DFT (PBE) gives Nb2V3Mo3 (Pmm2) a density of 8.404 g/cm^3, a mean nearest-neighbour (NN) spacing of 2.652 Å, a cell parameter a of 3.142 Å, a length of lattice vector b of 4.496 Å, a unit cell dimension c of 8.761 Å and an average of the 14 shortest interatomic distances from the Nb site of 2.924 Å.

PBE+U gives K2CoVF8 (Cmme) a ΔH_f of -2.92 eV per atom.

PBE+U predicts that CuPb₂O₂Br (R3̄m, no. 166) has a mean atomic volume of 23.2 A^3/atom.

DFT (r2SCAN) predicts that Co₃Fe₁₃ (P4/mmm, no. 123) has a magnetization M of 2.49 Bohr magnetons per atom.

hybrid DFT (HSE06) gives half-Heusler BiNiLu (F4̄3m, no. 216) (remark: doubtful: the run may have ended in a false, metastable or unconverged electronic or spin state) a computed band gap of 0.27 eV.

GFN1-xTB (tight binding) gives SnGa₄O₈ (C2/m, no. 12) (+1.5% biaxial strain in the (100) plane) an E_strain of 3.774 meV/atom and a mean biaxial stress (tension positive) of 3.451 GPa.

LAK gives a 2D slab of W₃MoSe₈ a directional harmonic mean hole mass ⟨1/m_h*⟩⁻¹ of 0.459 m_e.

DFT (PBE) predicts that rock salt TiC has a density of states within about 0.2 eV of the Fermi energy of 0.149 states/eV per atom, a shear modulus (VRH average) of 180.2 GPa, a polycrystalline Young's modulus (Hill) of 437.1 GPa, a C11 of 519.6 GPa, a C12 of 121.1 GPa and a C44 of 168.4 GPa. Measurements on TiC (Fm-3m) find a shear modulus of 193 GPa (298 K), a Young's modulus of 451 GPa (fcc), a C11 of 512 GPa (single crystal), a C12 of 113 GPa (NaCl structure) and a C44 of 178 GPa (halite, single crystal).